DFT results

Compound, Space group, Theory, Formation energy from the elements [eV per atom], measured
Al2O5Si, "Cmcm, #63", PBEsol, -2.93, "Al2O5Si (sillimanite, Pnma): formation enthalpy -2573.6 kJ/mol, or -3.3342 eV/atom (298.15 K)"
PtCdAg3, Cm, HSE06, -0.13, -
BrCClN2Pb2, "Cm, #8", PET-OMAD-S (machine-learned potential), -0.47, -
CdPb3S2Te2, "Pm, #6", PET-OMAD-S (machine-learned potential), -0.41, -
CaPRh, "P213, #198", SevenNet-0 (machine-learned potential), -1.07, -
Cu2LaLuO5, "Cm, #8", PBEsol, -2.15, -
Ca2Hg2S7Zn3, "Cm, #8", r2SCAN, -1.05, -
TaNb2WMo4, P2/m, HSE06, -0.09, -